crystal & case & method & remark & result \\
\hline
CH$_3$NC(CH$_3$)(O)NCH$_3$_ads → Me-amd_ads + O_ads on the (111) face of Ir & Me-amd: N,N'-dimethylacetamidinate & rev-vdW-DF2 & this method missed its lab check & intrinsic activation energy of the surface step, from the adsorbed reactant 0.38 eV \\
Br-transfer step from adsorbed MoO$_2$Br$_2$ to the Mo(321) surface, MoO$_2$Br$_2$* → MoO$_2$Br* + Br* & - & optB88-vdW//rev-vdW-DF2 & the same calculation in rev-vdW-DF2 missed its lab check; it probably has a faster way to split; only an estimate, as no saddle converged & intrinsic activation energy of the surface step, from the adsorbed reactant 0.13 eV; E$_{TS}$ relative to the gas-phase reactant -6.25 eV \\